| formula | symmetry | case | method | result |
|---|---|---|---|---|
| CaFeC | P4/nmm | - | r2SCAN | N(E) within ~0.4 eV of EF 0.628 states/eV per atom |
| Pb4SnSe2Te3 | R3m | - | PBEsol | formation energy -0.42 eV/atom |
| MnCo intermetallic | Pm-3m | - | r2SCAN+SOC | calculated energy gap 0.00 eV |
| barium tantalum oxide (BaTaO3) | Cmmm | on the lattice of SrTaO3 | PBEsol | N(E) within ~0.4 eV of EF 0.215 states/eV per atom |
| Ti3Mo2Pt | P4/mmm | - | r2SCAN | density ρ 9.383 g/cm3; avg. NN distance rNN 2.716 Å; unit-cell parameter a 3.176 Å; cell length c 9.311 Å; mean distance d_avg of the 14 nearest atoms from the Pt site 2.918 Å |
| lanthanum gold antimonide (LaAuSb2) | P4/nmm | on the lattice of LaCoSb2 | mBEEF | N(E) within ~0.2 eV of EF 0.339 states/eV per atom |
| Ag2SrSiSe4 | I-42m | - | r2SCAN | formation energy -0.87 eV/atom |
| CN | Pnnm | - | r2SCAN+D3(BJ) | calculated energy gap 4.16 eV |